DFT results

## 2H-aluminium nitride, Tc at the Al position ($\mathrm{Tc_{Al}}$), charge 0, atom: Al with 4 N at 1.89 to 1.95 Å, 4.6 Å from the defect
r2SCAN ΔSCF results
remark: such values missed their lab check, which had only other elements
Al 2p binding energy shift with respect to the pristine bulk: 0.27 eV
initial-state component of the aluminum 2p XPS chemical shift, referenced to the defect-free host: 0.32 eV
final-state term of the Al 2p CLS (referenced to the defect-free bulk): -0.05 eV

## Si-doped antipolar orthorhombic Pbca HfO$_{2}$ with 6.25% of the cation sites occupied by Si, zero external stress, random alloy modelled by one Hf$_{30}$Si$_{2}$O$_{64}$ SQS
r2SCAN+rVV10 results
mean atomic charge of Si from Bader analysis: 3.27 e
mean atomic charge of Hf from Bader analysis: 2.73 e
mean atomic charge of O from Bader analysis: -1.38 e

## gas-phase reaction La(iPrCp)3 → La(iPrCp)2 + iPrCp
a collision-limit estimate on ωB97M-V//PBE0-D3(BJ) results
remark: not checked against measurements
maximum possible log10 k∞ at 200 °C, k∞ in s⁻¹: -27.1
maximum possible log10 k∞ at 300 °C, k∞ in s⁻¹: -18.6
maximum possible log10 k∞ at 400 °C, k∞ in s⁻¹: -12.6

## N-terminated (10-11) surface of ε-phase TaN with a layer of adsorbed Br atoms, in-plane cell area 1.12 nm²
rev-vdW-DF2 results
work function at a coverage of 7.1 per nm²: 5.52 eV
mean Bader charge per adsorbate at 7.1 per nm²: -0.48 e
work function at a coverage of 8.0 per nm²: 5.41 eV
mean Bader charge per adsorbate at 8.0 per nm²: -0.47 e

## cleavage of the Si–Si bond in the Si cluster model Si(SiH$_{3}$)(OH)F-SiH$_{3}$ by aqueous F⁻, 3 added explicit waters, c(etchant) = 1 mol/L, along the associative path
DLPNO-CCSD(T)/CBS//B3LYP-D4 plus ωB97M-V/SMD solvation results
remark: this method missed its lab check; the change with temperature is unreliable
log10 of the reaction rate per bond in 1/s from the Eyring equation at 80 °C with 1 M etchant: 3.5

## rutile TiO2 with 1 Ge for Ti in 8 formula units, (101) film clamped to the lattice of RuO2, space group P-1, the ideal rutile cell's axes, single domain at 0 K and fixed strain
r2SCAN+rVV10 with PBEsol's Born charges and ε∞ results
remark: this method missed its lab check; undoped rutile TiO2 comes out much too soft
cross-plane relative permittivity ε$_{r}$ from the D–E chord between ±1 MV/cm: 170
electric-field-induced polarisation normal to the film plane at 1 MV/cm: 14.97 μC/cm2
out-of-plane energy storage density at 1 MV/cm: 8.15 J/cm³

## diamond cubic elemental silicon, vacancy–Cl complex ($\mathrm{Va_{Si}}$–$\mathrm{Cl_{i}}$), spin state with total moment 0 μB for defect charge +1 and 1 μB for defect charge 0
HISS results
remark: may be a broken-symmetry spin state; such values missed their lab check
emission bandwidth at 0 K for hole capture by a center of charge 0: 0.10 eV

## HCl adsorbate on the clean (111) surface of rhodium, coverage 1.01 per nm², reacted: split into Cl (on Rh) and H (on Rh), 1 Cl-H bond opened
r2SCAN+rVV10 results
remark: this method missed its lab check; other products may be lower
reactive chemisorption energy, gas-phase reference (negative = exothermic): -2.08 eV

## SiO$_{2}$ (amorphous, Si:OH = 6:1, model formula Si$_{36}$O$_{75}$H$_{6}$), one Xe atom
r2SCAN on r2SCAN+rVV10 geometries results
remark: not checked against measurements; the glass is a bond-switching model
binding energy at the deepest site in the host (free gas as zero, negative if bound, median across 5 cells): 0.05 eV

## scandium-doped bulk GaN in the graphite-like hexagonal phase (sheets held planar, 50% doping on a cation basis, dopants filling neighboring sheets one by one), Ga$_{24}$Sc$_{24}$N$_{48}$ supercell, zero stress
r2SCAN+rVV10 results
a: 3.579 Å
lattice constant c: 4.362 Å

## neutral Si–O bond hydrolysis in Si(OH)$_{3}$–OSiH$_{3}$ (SiO$_{2}$ cluster model) in water, 2 additional explicit water molecules, pure water, associative mechanism
ωB97M-V/C-PCM//B3LYP-D4 results
remark: this method missed its lab check; the change with temperature is unreliable
log10 of the per-bond transition state theory rate in s⁻¹ at 80 °C in pure H2O: -4.4
log10 of the per-bond transition state theory rate in s⁻¹ at 160 °C in pure H2O: -3.2

## reaction Ir(acac)(CO)2* → Ir(CO)2* + acac* on Ir(111) precovered with 7.4 Si per nm², 1.61 nm² cell, acac: acetylacetonate
r2SCAN+rVV10//rev-vdW-DF2 results
remark: the same calculation in rev-vdW-DF2 missed its lab check on clean surfaces' barriers
forward activation barrier from the adsorbed reactant: 0.84 eV
E$_{TS}$ relative to the gas-phase reactant: -1.95 eV
change in transition-state energy from the clean surface, with both energies relative to the gas: 0.45 eV

## O vacancy with 2 added H atoms near the amorphous HfO$_{2}$/amorphous InGa$_{3}$Zn$_{2}$O$_{8}$ interface, 0.2 Å into the a-HfO$_{2}$ from interface 1
HISS results
remark: one site in one model; one charge is only metastable; the same calculation in HSE06 missed its lab check
defect level (+2/0) above E$_{V}$ of a-InGa$_{3}$Zn$_{2}$O$_{8}$: 4.46 eV

## amorphous InGaZnO4 (cooled at 3 K/ps), Ga atom (neighbours O at 1.82, 1.85 and 1.85 Å; H at 1.66 Å; nearest metal Zn at 3.02 Å; 1.66 Å from the defect) at an O vacancy holding two H (charge +2; as one H on metal and a hydroxyl; the missing O was bonded to 1 In, 1 Ga and 1 Zn; nearest metals In at 2.0 Å, Ga at 2.0 Å, Zn at 2.5 Å, Zn at 2.9 Å and Ga at 2.9 Å)
r²SCAN results
remark: not checked against measurements; a learned potential made the glass; without the cell's charged background, about 0.2 eV higher per unit of positive charge; with the core hole its sign may differ
Ga 1s binding energy shift in the initial-state approximation, relative to the Ga mean in the pristine film: 0.62 eV
Ga 1s BE shift (initial state only, same atom, defective minus pristine): 0.42 eV

## cadmium(II) telluride (#216), slip by 1/2[1-10] on the (111) plane, shuffle plane, n-type with a carrier density of 10×10²⁰ cm⁻³
PBEsol on r2SCAN geometries results
remark: not checked against measurements
unstable stacking energy, atoms relaxed only perpendicular to the fault plane: 328 mJ/m²

## dissociative electron attachment to gas-phase ReOF$_{5}$ yielding F⁻ and ReOF$_{4}$
ωB97M-V//ωB97X-D3(BJ) results
remark: not checked against measurements
thermodynamic threshold energy at 0 K: -0.76 eV

## the second transition state in the aqueous cleavage of the Sn-O bond of Sn(OH)3-OSn(OH)3 (a cluster model of SnO2) by NH2OH (by its O), 3 further explicit waters, etchant at 1 mol/L, a path on which the metal first binds the new group; at this point: 2 H transfers
B3LYP-D4/C-PCM results
Sn-O bond distance (bond to the leaving group): 2.151 Å
magnitude of the imaginary frequency ν‡: 404 cm⁻¹

## the bcc Mo(110) / fcc Al(111) junction, listed from the bottom up, strained by up to 1.7%, each crystal's close-packed rows turned from the last one's by 12°
GGA-PBEsol results
remark: the same calculation in r2SCAN missed its lab check; an idealized interface
W$_{a}$ for Al over Mo: 4.00 J/m^2

## pristine Ru(0001), bis(ethylcyclopentadienyl)ruthenium adsorbed on a full inhibitor layer of trimethylamine (bound by NMe3 → C3H8N* + ½ H2; 3.2 per nm²), cell footprint 1.57 nm², gas pressure set to 10 Pa
transition-state theory on rev-vdW-DF2//r2SCAN+rVV10 results
remark: not checked against measurements; with estimated vibrations
log10(θ) at adsorption-desorption equilibrium for the intact molecule, 250 °C, reactions ignored: -8.6

## otherwise H-saturated Si(001)(2×1), reaction PH2* + H* → PH* + H2(g) (elimination from an adsorbed fragment; the group's H leaves with the other site's H) at the two atoms of one dimer (Ge-PH2 and Ge-H), A = 2.36 nm² per surface cell
r2SCAN+rVV10 results
remark: not checked against measurements; the path's product lies well above the lowest
energy of reaction to the adsorbed products (desorption not included): 2.05 eV

## gas-phase reaction AsH2(OiPr) → AsH3 + Me2CO
PBE0-D3(BJ) results
remark: not checked against measurements
enthalpy of activation, ΔH‡, at T = 298 K for one step: 255.4 kJ mol⁻¹
activation entropy ΔS‡ at T = 298 K and p = 1 bar for a single step: -5 J/(mol K)

## t-phase (P42/nmc) ZrO$_{2}$ with La and Ce dopants on 6.25% and 3.12% of the cation sites and compensating vacancies on 1.56% of the O sublattice, zero external stress, random alloy modelled by one Zr$_{29}$La$_{2}$CeO$_{63}$ SQS
r²SCAN results
remark: the same calculation in r2SCAN+rVV10 missed its lab check; the tetragonal cell is distorted, and is tetragonal only on average
average low-frequency dielectric constant at constant strain: 47.2
smallest principal value of ε$_{r}$^S (static): 23.0
intermediate principal value of the clamped static dielectric tensor: 47.3
largest principal static dielectric constant at fixed strain: 71.3

## the reaction COH* → OH* + C* on Al-terminated Al3Ti(110)
harmonic transition-state theory on optB88-vdW//rev-vdW-DF2 results
remark: the same calculation in rev-vdW-DF2 missed its lab check on barriers
log10 of the rate constant of the forward reaction in s⁻¹ at 200 °C: 9.3
log10 of the rate constant of the forward reaction in s⁻¹ at 300 °C: 9.9
log10 of the rate constant of the forward reaction in s⁻¹ at 400 °C: 10.3

## amorphous InGaZnO_x (In/Ga/Zn molar ratio 5/1/3), O atom (bonded to 2 In and 1 Zn at 1.98 to 2.11 Å), no defects, quench #1
r2SCAN with semicore states results
remark: such values missed their lab check; a learned potential made the glass
¹⁷O QCC (C_Q): 5.44 MHz

## amorphous SiO$_{2}$ with 4.1 F atoms/nm², surface Si atom (bonded to 2 F and 2 O; 1.5 Å below the surface's top heavy atom)
HSE06 ΔSCF on r2SCAN+rVV10 geometries results
remark: its lab check passed, but had no case like this; one small patch, and a learned potential made the glass; the surface is metastable, as it has a lower form
Si 2p3/2 XPS binding energy on the vacuum scale with single-line experimental calibration: 110.37 eV
Si 2p3/2 CLS relative to the substrate component: 0.81 eV

## fcc Cu Σ5(210)[001] symmetric tilt grain boundary with substitutional Bi, GB coverage: 1 Bi/(0.14 nm²), loading: tension along the GB normal, T: 0 K, lateral lattice: fixed, bicrystal: 30 sites, min. width: 3.6 Å, GB spacing: 12 Å, strain reference: clean bicrystal length
r²SCAN results
remark: not fully relaxed
centre-to-nearest-nucleus radius of the biggest void at 21% elongation: 2.7 Å
largest lateral slip between neighbouring atoms (at 21% strain): 0.6 Å

## gaseous ScO(OH)⁺, doublet, cation of: hydroxooxoscandium
ωB97X-D3(BJ) results
shortest central atom–ligand distance d(Sc–O): 1.774 Å
longest Sc–O distance from the central atom to a ligand: 1.862 Å
O–Sc–O angle: 110 deg

## amorphous Si3N4 with 4.3 NH2 and 4.3 NH per nm², reaction WF6 → WF5* + F* at a full inhibitor layer of acetylacetone (enol) (bound by Hacac + NH2* → C5H7O2* + NH3; 3.4 per nm²), less one molecule per cell,, 1.16 nm² cell
r2SCAN+rVV10 results
remark: not checked against measurements; a product has no bond to the surface, and might desorb; a surface atom is drawn up, over an unknown barrier; its edge-sharing tetrahedra may be unusually reactive; one patch of a glass that a learned potential made; the slab has a lower form
energy of the adsorbed products relative to the separated reactants: -1.20 eV

## gaseous MoI3, name: molybdenum triiodide
binary-encounter-Bethe (BEB) theory on Hartree-Fock orbitals with an ωB97M-V threshold results
remark: not checked against measurements; its ionization threshold is unsure; Hartree-Fock's electronic state may differ from DFT's
Maxwellian EII rate coefficient at kT_e = 2 eV: 1.1e-15 m³/s
Maxwellian EII rate coefficient at kT_e = 3 eV: 7.8e-15 m³/s
Maxwellian EII rate coefficient at kT_e = 5 eV: 4.2e-14 m³/s
Maxwellian EII rate coefficient at kT_e = 10 eV: 1.8e-13 m³/s

## W(110) with 0.9 F per nm² on its terrace, etch step *W + *F → WF(g) (the W is an adatom, and takes F from the terrace), 1.13 nm² cell
r2SCAN+rVV10 results
remark: not checked against measurements; a higher saddle may lie on the way; the saddle may be that of another motion
E$_{act}$: 0.40 eV

## bare TiN(100) surface, reaction Ru(EtCp)2 → C14H17Ru* + H* (by C-H scission, on the surface's metal atoms; Ru(EtCp)2 = bis(ethylcyclopentadienyl)ruthenium) at a full inhibitor layer of butanethiol (bound by BuSH → C4H9S* + ½ H2; 5.6 per nm²), cell footprint 1.78 nm², gas pressure set to 10 Pa
transition-state theory on rev-vdW-DF2//r2SCAN+rVV10 results
remark: not checked against measurements; from a constrained structure, not a true saddle; the inhibitors move aside, over an unknown barrier; the reference layer relaxed to a lower form; with estimated vibrations
log10 of the reaction probability per impingement at T = 250 °C: -41.8

## amorphous In-Ga-Zn oxide (In:Ga:Zn = 4:1:1), Zn atom (neighbours O at 1.86, 1.93, 1.97 and 2.24 Å; nearest metal Zn at 2.99 Å; 4.04 Å from the defect) at interstitial H (charge 0; as H on metal; nearest metals Zn at 1.8 Å, Zn at 2.3 Å, Zn at 2.3 Å, Ga at 2.3 Å and Ga at 2.5 Å)
HSE06 on r2SCAN geometries results
remark: a learned potential made the glass; the structure isn't a minimum in HSE06; this form is never the stable one in HSE06
l = 0 component of the spin population in the atom's PAW augmentation sphere: 0.000 electrons
p component of the local spin magnetization in the PAW sphere: 0.004 electrons
spin-up minus spin-down d occupation in the atom's PAW sphere: 0.006 electrons